| compound | symmetry | case | functional | remark | result |
|---|---|---|---|---|---|
| β-Si3N4(0001) with 6.0 NH2 and 6.0 NH per nm² | - | etch step (*N)2SiF2 + CH2F2(g) → (*N)SiF3 + *N(CH2F) (CH2F2 breaking the Si-N back bond; once the site has reacted with 1 HF; the site also has a dative bond to *NH2), 1.50 nm² cell | RPBE//r2SCAN+rVV10 | not checked against measurements; other bonds change too | reaction energy from the separated reactants to the product, at the best site found 1.04 eV |
| alpha-quartz SiO2 | P3221, No. 154 | boron-vacancy pair (BSi–VO), charge 0, spin 1/2, about C1 symmetry, nucleus: O with 1 B at 1.36 Å and 1 Si at 1.61 Å, 3.95 Å from the atom with the most spin | r2SCAN on HSE06 geometries | - | ¹⁷O NQCC -6.14 MHz; atomic spin population (Voronoi partitioning) 0.014 electrons |